Calculated properties

[optB88-vdW] IrRbCsCl4Br2 (No. 119), under biaxial strain of +1.2% in the (001) plane (remark: doubtful: the smearing may have much effect on the result): density of states N(E) averaged over approximately EF ± 0.2 eV = 1.152 states/eV per atom, maximum spin magnetic moment on a single atom = 0.000 μ_B
[r2SCAN] AlGaHgSe3Te (No. 1): ΔHf = -0.63 eV atom⁻¹
[r2SCAN] V2NbGe6 (No. 21), under biaxial strain of -1.5% in the (010) plane: average volume per atom = 14.7 A^3/atom
[PBEsol] Mo3Co2Cu3 (R32): density of states N(E) averaged over approximately EF ± 0.2 eV = 0.984 states/eV per atom